Calculated properties

r²SCAN run on Ba2LaZrO6 (barium lanthanum zirconium oxide) [C2/m, No. 12], -1.6% uniaxial strain along [010] finished: unit-cell parameter a = 10.70 Å, b-axis length = 6.068 Å, unit-cell parameter c = 6.274 Å, crystal density = 5.967 g/cm³, mean NN distance = 2.242 Å, distance from zirconium to the closest atom in its first coordination shell = 2.093 Å
GGA-PBEsol run on Fe3S4 (iron sulfide) [Fd-3m, No. 227], at 5 GPa (remark: doubtful) finished: unit-cell parameter a = 9.130 Å, crystal density = 5.162 g/cm³, mean NN distance = 2.106 Å, avg. NN distance at the S site (4 neighbors) = 2.193 Å [measured: Fe3S4 (greigite, Fd-3m) at ambient pressure: density 4.079 g/cm³ (X-ray)]
r²SCAN run on Al3In2P2Sb3 [R3m, No. 160], at 2 GPa finished: unit-cell parameter a = 4.233 Å, unit-cell parameter c = 52.12 Å, crystal density = 4.544 g/cm³, mean NN distance = 2.545 Å, distance from antimony to the closest atom in its first coordination shell = 2.612 Å, d_max from Sb to its first coordination shell = 2.774 Å
r²SCAN run on ordered Cd0.4Zn0.6Te [I-4m2, No. 119] finished: unit-cell parameter a = 4.437 Å, unit-cell parameter c = 31.63 Å, crystal density = 5.647 g/cm³, mean NN distance = 2.695 Å
r²SCAN run on Cd2P3SbSn2 [C2, No. 5], +4.5% biaxial strain in the (010) plane finished: unit-cell parameter a = 13.93 Å, b-axis length = 5.743 Å, unit-cell parameter c = 6.397 Å, crystal density = 4.915 g/cm³, mean NN distance = 2.616 Å, distance from cadmium to the closest atom in its first coordination shell = 2.613 Å
r²SCAN run on Ba2BiNSr [P4/mmm, No. 123] finished: unit-cell parameter a = 5.534 Å, unit-cell parameter c = 5.283 Å, crystal density = 6.008 g/cm³, mean NN distance = 2.928 Å
r²SCAN run on As2Ga3In2Sb3 [Imm2, No. 44] finished: unit-cell parameter a = 4.329 Å, b-axis length = 4.330 Å, unit-cell parameter c = 30.64 Å, crystal density = 5.517 g/cm³, mean NN distance = 2.617 Å
r²SCAN run on Mg2Zn2S3Se [P3m1] finished: unit-cell parameter a = 3.964 Å, unit-cell parameter c = 12.91 Å, crystal density = 3.352 g/cm³, mean NN distance = 2.380 Å, distance from zinc to the closest atom in its first coordination shell = 2.334 Å, d_max from Zn to its first coordination shell = 2.447 Å
r²SCAN run on intermetallic WRh3 [I4/mmm, No. 139], at 5 GPa finished: unit-cell parameter a = 3.826 Å, unit-cell parameter c = 7.595 Å, crystal density = 14.72 g/cm³, mean NN distance = 2.695 Å, avg. NN distance at the Rh site (12 neighbors) = 2.699 Å
r2SCAN+D3(BJ) run on chalcopyrite AlCuSe2 [I-42d, No. 122] finished: unit-cell parameter a = 5.563 Å, unit-cell parameter c = 10.99 Å, crystal density = 4.852 g/cm³, mean NN distance = 2.396 Å, minimum pair distance r_min around Cu sites = 2.405 Å [measured: a = 5.617, c = 10.92 Å (chalcopyrite, 298 K), density 4.7 g/cm³ (chalcopyrite)]
r²SCAN run on intermetallic VCrPt4 [Pmmm, No. 47], -3% uniaxial strain along [010] (remark: doubtful) finished: unit-cell parameter a = 2.791 Å, b-axis length = 3.657 Å, unit-cell parameter c = 8.552 Å, crystal density = 16.81 g/cm³, mean NN distance = 2.670 Å, distance from platinum to the closest atom in its first coordination shell = 2.665 Å
GGA-PBEsol run on SnSi5 [Imm2], -4.5% uniaxial strain along [001] finished: unit-cell parameter a = 4.017 Å, b-axis length = 12.05 Å, unit-cell parameter c = 5.367 Å, crystal density = 3.313 g/cm³, mean NN distance = 2.369 Å, distance from tin to the closest atom in its first coordination shell = 2.530 Å